Computed values

## holmium niobate (C2/c, No. 15)
r2SCAN meta-GGA results
electronic permittivity: 4.51
lowest optical vibration: 119 cm⁻¹
highest vibration at Γ, with the longitudinal shift: 845 cm⁻¹
largest principal refractive index: 2.19
largest principal Born charge of Nb: 6.36 e

## B8 magnesium telluride
r2SCAN meta-GGA results
electronic permittivity: 7.59

## K₂Sn(BO₃)₂ (R3̄m, No. 166)
r2SCAN meta-GGA results
electronic permittivity: 2.84

## AgNbO3 (C2/m)
r2SCAN meta-GGA results
electronic permittivity: 4.72
lowest optical vibration at Γ: 48 cm⁻¹
highest vibration at Γ, with the longitudinal shift: 866 cm⁻¹
mean frequency of the polar vibrations: 124 cm⁻¹

## YSBr (Pmmn, No. 59)
r2SCAN meta-GGA results
electronic permittivity: 4.32

## RuAsP (P21/c)
r2SCAN meta-GGA results
electronic permittivity: 18.58

## chalcopyrite copper gallium sulfide
r2SCAN meta-GGA results
electronic permittivity: 7.43
lowest optical vibration at Γ: 84 cm⁻¹
highest vibration at Γ, with the longitudinal shift: 389 cm⁻¹
expt.: electronic permittivity = 6.15 (chalcopyrite)

## zirconium hydrogen phosphate (I4₁cd, No. 110)
r2SCAN meta-GGA results
electronic permittivity: 2.61
lowest optical vibration: 21 cm⁻¹
highest vibration at Γ, with the longitudinal shift: 3633 cm⁻¹
largest principal refractive index: 1.65
largest principal Born charge of Zr: 5.95 e

## elpasolite Cs2NaBiF6 (Fm-3m)
HSE06 hybrid DFT results
electronic permittivity: 2.30
lowest optical vibration: 49 cm⁻¹
top vibration frequency: 448 cm⁻¹

## Na₂SiP₂ (Ibam, No. 72)
r2SCAN meta-GGA results
electronic permittivity: 6.04

## BaBiO₂Cl (Cmcm, No. 63)
r2SCAN meta-GGA results
electronic permittivity: 3.87
lowest optical vibration at Γ: 78 cm⁻¹
highest vibration at Γ, with the longitudinal shift: 583 cm⁻¹
mean frequency of the polar vibrations: 129 cm⁻¹

## Li₂Si₆O₁₃ (Aem2, No. 39)
r2SCAN meta-GGA results
electronic permittivity: 2.33